{"formula": "orthorhombic V2CuO6", "sg": "Cmce", "case": "double counting: following, kelvin: 600", "xc": "r2SCAN+DMFT at 600 K, paramagnetic", "largest PM-state long-lived site magnetic moment along one axis calculated with DMFT [μB]": 0.81, "largest equal-time local moment ⟨m_z²⟩^(1/2) from dynamical mean-field theory (DMFT) [μB]": 0.92}